1. alpha-phase Al2O3 with a clean exposed (1-102) plane, ordered monolayer of the carboxylic acid C7H6O2 (R-COOH → RCOO* + H*, R = phenyl, H* on a surface anion), coverage 4.11 molecules nm⁻², 2 per surface cell: r2SCAN+rVV10 on rev-vdW-DF2 geometries (remark: not checked against measurements) grafting energy per molecule from the vapour onto the ungrafted surface (favourable when negative) -3.57 eV
2. a shorted capacitor of polar (Pca21) Hf0.5Zr0.5O2 (001) between Ti-ended TiN(111) electrodes, 8 cation planes thick, ordered alloy, rock-salt TiN strained to fit the film, single domain, polarization counted from cubic fluorite, with Ge in place of all the outermost cations at its top interface, polarized toward the top interface, planes counted from the interface that the polarization points away from: r2SCAN+rVV10 (remark: not checked against measurements; an interface reacted) cation–anion polar displacement along the film normal in cation plane 2 0.30 Å, cation–anion polar displacement along the film normal in cation plane 3 0.31 Å, cation–anion polar displacement along the film normal in cation plane 4 0.32 Å, cation–anion polar displacement along the film normal in cation plane 5 0.32 Å, cation–anion polar displacement along the film normal in cation plane 6 0.32 Å, cation–anion polar displacement along the film normal in cation plane 7 0.34 Å
3. gaseous Si(vinyl)Cl3, name: trichloro(vinyl)silane: binary-encounter-Bethe (BEB) theory on G0W0 levels//ωB97X-D3(BJ) (remark: not checked against measurements) total electron ionization cross section at 12 eV 0.146 Å², total electron ionization cross section at 15 eV 2.11 Å², total electron ionization cross section at 20 eV 6.37 Å², total electron ionization cross section at 30 eV 12.3 Å², total electron ionization cross section at 50 eV 16.9 Å², total electron ionization cross section at 70 eV 17.7 Å²
4. HfZrO4 (Pc), Al on Hf's site next to Y on Hf's site, polar orthorhombic phase, Hf and Zr in alternate (001) planes, charge -1, spin 1/2, about C1 symmetry, nucleus: Zr with 7 O at 2.02 to 2.33 Å, 2.33 Å from the atom with the most spin: PBEsol on HSE06 geometries (remark: this charge is never the stable one; the isotropic part is numerically unsure by about 3 MHz; the isotropic part lacks core polarization) isotropic component of the ⁹¹Zr hyperfine tensor 4.13 MHz
5. AlSb (aluminum antimonide) (F-43m), Si atom occupying an Al lattice site, net charge -1, off-centre Si in the optimised geometry, akin to an interstitial with an adjacent vacancy, scattering by mobile carriers omitted: PBEsol (partly with r2SCAN force constants) + T-matrix and Boltzmann transport (remark: the same calculation in r2SCAN missed its lab check on dopants that give free carriers; the defect's scattering is probably a little low; from a small supercell, whose images affect the defect strongly) lattice contribution to the thermal conductivity at 300 K with 1 × 10¹⁷ defects per cm³ 40.5 W/mK, lattice thermal conductivity (LTC) with 1 × 10^18 defects/cm^3 at T = 300 K 38.5 W/mK, κL at 300 K with 1 × 10¹⁹ defects/cm³ 28.8 W/mK, κ_latt(300 K) at a defect concentration of 1×10²⁰ cm⁻³ 13.6 W/mK, lattice thermal conductivity (LTC) with 1 × 10^21 defects/cm^3 at T = 300 K 5.25 W/mK
6. α-cristobalite SiO2(101) with 4.9 single silanols per nm², C atom (in C4H10AlO3; bonded to 2 H, O and C) of the adsorbed product of the step O-AlEt2* + O3 → O-AlEt(CH2CH2-OOOH)* (earlier: AlEt3 monomer binds at O-H and loses Et as C2H6), coverage 0.61 per nm²: r2SCAN+rVV10 (remark: the product may have lower forms) minimum bond distance r_min(C–H) 1.09 Å, maximum C–H bond length 1.10 Å, r(C-O) 1.45 Å, C-C bond distance 1.51 Å, vertical distance above the highest heavy atom of the adsorbate-free surface 1.6 Å
7. WN (tungsten mononitride) (Pm-3m), Y hopping between interstitial positions: RPBE on r2SCAN geometries (remark: not checked against measurements) migration barrier in all three dimensions 6.17 eV, transition-state solution energy of Y, highest saddle, vs. elemental bulk Y 6.86 eV
8. C-type yttrium oxide, complex formed by an Al atom occupying an Y lattice site and a N atom occupying an O lattice site, charge +3, C1 symmetry, local vibrational mode: the 3rd highest of 6: DFT-r2SCAN (remark: its lab check passed, but had no case like this) Δω_harm (¹⁴N → ¹⁵N at the defect N) -1.5 cm-1
9. amorphous In-Ga-Zn oxide (In:Ga:Zn = 2:3:1), O atom (bonded to 1 In and 2 Ga; 3.36 Å from the defect) at an O vacancy (charge 0; the missing O was bonded to 1 In and 2 Ga; nearest metals In at 1.3 Å, Ga at 1.8 Å, Ga at 2.4 Å, In at 3.3 Å and Zn at 3.5 Å): LAK on r2SCAN geometries (remark: such values missed their lab check; a learned potential made the glass) electric quadrupole coupling constant C_Q of the O-17 nucleus 3.73 MHz
10. amorphous indium gallium oxide with an atomic In:Ga ratio of 3:1, In atom (bonded to 5 O; 3.84 Å from the defect) at interstitial H (charge -1; as a hydroxyl; nearest metals In at 2.4 Å, Ga at 2.6 Å, In at 2.6 Å, In at 2.7 Å and In at 2.8 Å): DFT-r2SCAN (remark: such values missed their lab check, which had only other elements; a learned potential made the glass; it may ionize in a larger cell; metals trap two of the electrons, and in HSE06 such forms are almost never as stable as charge +1) ¹¹⁵In quadrupolar coupling constant C_Q 206 MHz, quadrupolar asymmetry parameter ηQ 0.69
11. interstitial H near the interface of SiO2 on Si(111), 2.0 Å into the amorphous SiO2 from interface 1, bonded to 1 O at charge +1, bonded to 1 Si at charge -1: HISS (remark: one site in one model; its rebonding leaves an atom further out short of a bond; the defect moves or rebonds away from this site; its depth differs with its charge; the same calculation in HSE06 missed its lab check) (0/-1) charge transition level above the Si VBM 1.21 eV
12. a shorted capacitor of tetragonal (P4mm) PbTiO3 (001) on SrO-ended SrRuO3(001) and under Al(001), 17 cation planes thick, ending in TiO2, cubic perovskite SrRuO3 and fcc Al strained to fit the film, abrupt single-domain model, polarized away from the top interface, reached by spontaneous reversal from the opposite polarity, planes counted from the interface that the polarization points away from: r2SCAN+rVV10 (remark: not checked against measurements; an electrode reconstructed) mean Bader charge per cation in cation plane 13 2.28 e, mean Bader charge per cation in cation plane 14 1.43 e, mean Bader charge per cation in cation plane 15 2.28 e, mean Bader charge per cation in cation plane 16 1.42 e, mean Bader charge per cation in cation plane 17 2.25 e
13. amorphous indium zinc oxide with an atomic In:Zn ratio of 1:5, O atom (neighbours Zn at 1.94 Å (which has 3 O), Zn at 1.98 Å (4 O), Zn at 2.05 Å (4 O), Zn at 2.25 Å (3 O); 2.91 Å from the defect) at an O vacancy (charge 0; the missing O was bonded to 1 In and 3 Zn; nearest metals Zn at 1.5 Å, Zn at 2.0 Å, Zn at 2.4 Å, In at 2.5 Å and Zn at 3.1 Å), 1 eV broadening, energies calibrated against the measured ZnO peak: LAK with a full core hole on r2SCAN geometries (remark: such values missed their lab check; a learned potential made the glass) X-ray absorption onset E_onset at the O K edge (0.25 Mb criterion) 531.34 eV, O K-edge XAS centroid (528–548 eV) 538.16 eV, O K-edge NEXAFS peak position (1st of 2) 534.6 eV, position of the 2nd of 2 oxygen K-edge absorption peaks 537.8 eV
14. bare W(110), band of the symmetric W-O stretch of O bonded to Mo and two W (mixed with the Mo-O stretch of O bonded to Mo and two W; one mode per cell) at the reacting site before the step MoO2Cl* → MoO2* + Cl* (earlier: MoO2Cl2 dissociates at its bond to Cl), 1.1 nm² cell: DFT-PBEsol (remark: such values missed their lab check in r2SCAN+rVV10; other bonds also changed, which the equation doesn't show) harmonic frequency ω 444 cm-1
15. wurtzite AlN(0001) capacitor with short-circuited Pt(111) electrodes, 8 cation planes thick, fcc Pt strained to fit the film, abrupt single-domain model, with 1 N removed and 1 O added for each outermost cation at its top interface, polarized toward the top interface, at the interface that the polarization points away from: r2SCAN+rVV10 (remark: not checked against measurements; an electrode reconstructed) N(film)–Pt(electrode) contacts per unit interface area 12.0 per nm², length of the shortest contact between nitrogen in the film and platinum in the electrode 2.18 Å, mean contact distance d(N_film–Pt_electrode) 2.18 Å, Al(film)–Pt(electrode) contacts per unit interface area 28.0 per nm², length of the shortest contact between aluminum in the film and platinum in the electrode 2.75 Å, mean contact distance d(Al_film–Pt_electrode) 2.98 Å
16. hexagonal gallium nitride, complex formed by a Be atom occupying a Ga lattice site and a Fe atom occupying a Ga lattice site, charge 0, spin 3, about C1 symmetry, nucleus: Ga with 4 N at 1.93 to 1.95 Å, 4.5 Å from the atom with the most spin: PBEsol on HSE06 geometries (remark: a state with opposed spins is lower; not HSE06's ground state; not a gapped ground state in this method; the isotropic part lacks core polarization) A_iso(⁶⁹Ga) -12.4 MHz, axial hyperfine coupling constant b of ⁶⁹Ga (with A∥ = a + 2b) 0.39 MHz
17. PbZrO3 (Pbam), Ca on Pb's site, on the 4h site with 8 O neighbours at a mean 2.73 Å: DFT-HSE06 (remark: a charge may not be stable; the host's gap is unsure; the carriers may be the host's own) (0/-2) transition level below the conduction band 0.18 eV
18. O3 adsorbed on H-terminated Ge(110), with one H on each top Ge atom, coverage 0.74 per nm², reacted: split into O2 (on Ge) and O (on Ge), 1 O-O bond opened: RPBE-D3//r2SCAN+rVV10 (remark: not checked against measurements; other products may be lower) reactive adsorption energy from the gas (negative if exothermic) -3.74 eV
19. amorphous indium gallium oxide with an atomic In:Ga ratio of 1:5, O atom (bonded to 2 Ga; 3.18 Å from the defect) at an O vacancy (charge 0; the missing O was bonded to 1 In and 2 Ga; nearest metals Ga at 1.3 Å, Ga at 1.8 Å, In at 2.4 Å, Ga at 3.3 Å and Ga at 3.6 Å): DFT-r2SCAN (remark: such values missed their lab check; a learned potential made the glass) electric quadrupole coupling constant C_Q of the O-17 nucleus -5.37 MHz, quadrupolar asymmetry parameter ηQ 0.62
20. amorphous Ga-Zn oxide (Ga:Zn = 5:1), O atom (of a hydroxyl; neighbours Ga at 1.92 Å (which has 5 O), Ga at 1.95 Å (4 O); H at 0.989 Å; 0.99 Å from the defect) at interstitial H (charge +1; as a hydroxyl; nearest metals Ga at 2.4 Å, Ga at 2.4 Å, Ga at 2.4 Å, Ga at 2.5 Å and Ga at 2.9 Å): r2SCAN ΔSCF (remark: a learned potential made the glass; without the cell's charged background, about 0.2 eV higher per unit of positive charge) O 1s XPS binding energy shift vs. the mean over O atoms in the defect-free film 1.63 eV
21. Ge dangling-bond defect (three Si nearest neighbors) near the interface of SiO2 with (001)-oriented relaxed Si0.75Ge0.25, 0.5 Å into the Si0.75Ge0.25 from interface 2, total charge +1, reaction: Ge-H + H on an anion → bare Ge + H2: DFT-HSE06 (remark: one path at one site in one model; may include a change elsewhere in the stack; this method missed its lab check) forward reaction barrier 0.65 eV, barrier height for the reverse reaction 0.28 eV, total-energy change from initial to final state 0.38 eV
22. beta-gallium oxide, complex formed by a N atom occupying an O lattice site and a Sn atom occupying a Ga lattice site, lowest-energy configuration for each charge state: DFT-HSE06 (remark: the supercell may bias an open shell's anisotropy; not checked against measurements) change in defect formation energy at -1.5% volumetric strain under hydrostatic deformation, charge state +1, Fermi level at the VBM 142 meV, change in defect formation energy at +1.5% volumetric strain under hydrostatic deformation, charge state +1, Fermi level at the VBM -139 meV, strain-induced shift in formation energy under -2% in-plane biaxial strain on (001), q = +1, EF = E_VBM 330 meV, strain-induced shift in formation energy under +2% in-plane biaxial strain on (001), q = +1, EF = E_VBM -242 meV, ΔE^f (q = +1, EF = Ev, σ ∥ [100], ε = -1%) 36 meV, ΔE^f (q = +1, EF = Ev, σ ∥ [100], ε = +1%) -35 meV
23. In-Ga-Zn oxide (amorphous, 1:4:1 metal atomic ratio), Ga atom (bonded to 5 O; to 4 O without the defect; 3.55 Å from the defect) at interstitial H (charge -1; as a hydroxyl; nearest metals Ga at 2.4 Å, Ga at 2.5 Å, Ga at 2.6 Å, Ga at 3.0 Å and In at 3.1 Å): LAK on r2SCAN geometries (remark: such values missed their lab check; a learned potential made the glass; metals trap two of the electrons, and in HSE06 such forms are almost never as stable as charge +1) ⁷¹Ga QCC (C_Q) 15.0 MHz
24. elementary step SiCl4* → SiCl3* + Cl* on the Si-terminated (10-12) surface of NbSi2 at a preadsorbed Si coverage of 13.7 nm⁻², slab cell with a surface area of 1.53 nm²: RPBE//rev-vdW-DF2 (remark: the layer has a lower arrangement that the search missed; the reactant is unbound in this method, so this means little) Ea from the adsorbed reactant 0.57 eV
25. hydroxylated hexagonal La2O3(0001) surface with 10.0 OH/nm², reaction O-TaCl4* + H2O → O-TaCl3(OH)* + HCl (co-reactant's ligand exchange; following O-H* + TaCl5 → O-TaCl4* + HCl; the grafted Ta is bonded to two O of the surface; one surface proton has also moved), in-plane supercell area 1.20 nm²: rev-vdW-DF2//r2SCAN+rVV10 (remark: not checked against measurements; that state lies past the path's highest saddle) adsorption energy of the reactant before it reacts (negative values mean binding) -0.76 eV
26. Ia-3 phase of In2O3 with molybdenum incorporated at 3.12% of its indium sites (9.5×10²⁰ dopants per cm³), uncharged dopants in a regular array, each next to 6 oxygen atoms, r2SCAN lattice as before doping, point symmetry -3 at the dopant, SOC ignored: DFT-r2SCAN (remark: not checked against measurements; another form is close in energy, and other methods may prefer it; dopant states pin the Fermi level, so the carrier count is an estimate) Fermi level position above the conduction band edge of the undoped host in the rigid-band approximation (RBA) at the same electron count 0.537 eV, electronic density of states at EF from the undoped band structure, rigidly filled with the same number of conduction electrons 6.9e+20 per eV per cm³
27. gaseous V(SiHCl2)Cl3: ωB97X-D3(BJ) dipole moment 0.76 D
28. amorphous Ga-Zn oxide (Ga:Zn = 1:1), O atom (bonded to 2 Ga and 1 Zn; to 2 Ga without the defect; 3.22 Å from the defect) at an O vacancy holding two H (charge +2; as one H on metal and a hydroxyl; the missing O was bonded to 2 Ga and 1 Zn; nearest metals Ga at 1.5 Å, Zn at 2.4 Å, Ga at 2.5 Å, Zn at 3.1 Å and Zn at 3.3 Å): HSE06 on r2SCAN geometries (remark: such values missed their lab check; a learned potential made the glass) electric quadrupole coupling constant C_Q of the O-17 nucleus 6.03 MHz
29. CF2 adsorbed on 4H-SiC(000-1), with one H on each top C atom, coverage 1.02 per nm², intact: r2SCAN+rVV10 (remark: at best metastable, as a reacted form is lower in r2SCAN+rVV10) surface preparation energy (distortion to the adsorption geometry) 0.00 eV, adsorbate contribution to the deformation energy 0.00 eV, interaction energy between the distorted adsorbate and distorted surface -0.16 eV, nonlocal dispersion contribution to the adsorption energy -0.12 eV, ΔE_ZPE on adsorption 0.02 eV, highest adsorbate harmonic frequency 1194 cm-1
30. pristine Ag(111), Cl atom (in Cl4Mo; bonded to Mo, and to Ag of the surface; one of 3 alike) of the adsorbed product of the step MoCl5 → MoCl4* + Cl*, 0.87 nm⁻² coverage: RPBE ΔSCF on r2SCAN+rVV10 geometries (remark: its lab check passed, but had no case like this; may be in another magnetic state; the product may have lower forms) BE(Cl 2p3/2) relative to the Fermi edge with single-line experimental calibration 197.07 eV
31. amorphous Ta2O5, one triplet O2 molecule, at one cell's bottleneck, in a ring of 6 Ta and 6 O atoms, centred 1.72 Å from the nearest atom of the undisturbed glass, closest contact O to O 2.51 Å, at the transition state: r2SCAN+rVV10 (remark: a learned potential made the glass; the search can miss sites where the gas takes an electron or reacts) guest harm. vib. freq. (highest, glass fixed) 1570 cm-1, 2nd highest guest harmonic frequency in the frozen-host approximation 260 cm-1, harmonic vibrational frequency of the guest's 3rd highest mode with the glass atoms frozen 240 cm-1, rigid-host harmonic frequency ω of guest mode 4 (in descending order of frequency) 210 cm-1, rigid-host harmonic frequency ω of guest mode 5 (in descending order of frequency) 170 cm-1
32. gaseous HCOOH, name: formic acid: G0W0@ωB97X-D3(BJ)//ωB97X-D3(BJ) (remark: not checked against measurements) binding energy of the occupied level numbered 7 from the HOMO, degenerate sets counted once 22.5 eV, binding energy of the occupied level numbered 8 from the HOMO, degenerate sets counted once 32.3 eV, binding energy of the occupied level numbered 9 from the HOMO, degenerate sets counted once 34.8 eV